DFT results

| formula | space group | system | method | remark | surface energy [J/m²] |
|---|---|---|---|---|---|
| Al17O21N3(1-11) slab | P1 | - | r2SCAN meta-GGA | - | 2.02 |
| beryllium oxide (BeO) | P42/mnm | (100) slab | r2SCAN meta-GGA | - | 1.03 |
| ScHf5Si4 | Amm2 | (012) surface | r2SCAN meta-GGA | - | 2.18 |
| Na6ScTa3Si6O24(01-2) slab | P1 | - | r2SCAN meta-GGA | may be polar | 1.26 |
| Sr3Zn4Al2(100) slab | C2/m | - | GGA-PBEsol | - | 0.66 |
| IrB3(10-12) slab | P63/mmc | - | r2SCAN meta-GGA | - | 1.79 |
| AgGa2AsSe2 | I-4m2 | (001) surface | r2SCAN+rVV10 | - | 0.46 |
| Rb2Te3(210) slab | Pnma | - | r2SCAN+rVV10 | - | 0.26 |
| Y5Pb3(11-22) slab | P63/mcm | - | r2SCAN meta-GGA | - | 1.06 |
| irarsite (IrAsS) | P213 | (201) slab | r2SCAN+rVV10 | may be polar | 2.18 |
| zinc-blende magnesium telluride(211) slab | - | - | r2SCAN+rVV10 | - | 0.63 |
| SrNiSn2(001) slab | Cmcm | no spin | r2SCAN+rVV10 | - | 0.98 |
| La2IrO6 | P21/c | (10-2) surface | r2SCAN meta-GGA | - | 0.65 |
| Sc2BiP | R-3m | (10-14) surface | r2SCAN meta-GGA | - | 0.60 |
| post-spinel NaRu2O4(111) slab | - | - | r2SCAN meta-GGA | - | 1.40 |
| DyHfB4(11-24) slab | P6/mmm | - | r2SCAN meta-GGA | - | 2.71 |
| Zr2NbC3(10-12) slab | P-3m1 | - | r2SCAN meta-GGA | - | 1.57 |
| RaRhP(110) slab | P213 | - | r2SCAN meta-GGA | - | 0.78 |
| Zn3MoN4(230) slab | Pmn21 | - | r2SCAN+rVV10 | - | 1.29 |
| Bi3AsTe3S3 | P1 | (100) surface | r2SCAN+rVV10 | - | 0.15 |
| stannite-type Cu2HgSnTe4(001) slab | - | - | r2SCAN+rVV10 | - | 0.42 |
| α-germanium nitride(2-1-12) slab | - | - | r2SCAN meta-GGA | - | 2.20 |
| Ba3(BO3)As | P63/mmc | (10-12) surface | r2SCAN+rVV10 | may be polar | 1.23 |
| Zr4Pt2N(210) slab | Fd-3m | - | r2SCAN+rVV10 | - | 2.47 |
| tin dioxide (SnO2) | Fdd2 | (001) slab | r2SCAN meta-GGA | - | 0.50 |
| Hf2ZrO(30-1) slab | Cc | - | r2SCAN meta-GGA | - | 2.08 |
| Ta3MnFe8 | R3m | (01-18) surface | r2SCAN meta-GGA | - | 2.83 |
| Hg2BeTe3(310) slab | Cmc21 | - | r2SCAN+rVV10 | - | 0.30 |
| Chevrel-phase YMo6S8(10-10) slab | - | - | r2SCAN meta-GGA | - | 0.74 |
| TbMoO4F | P21/c | (010) surface | r2SCAN meta-GGA | - | 0.50 |
| Nb6AlSn(210) slab | Pm-3 | - | r2SCAN meta-GGA | - | 2.07 |
| Ba3LaO4(001) slab | C2/m | - | r2SCAN meta-GGA | - | 0.44 |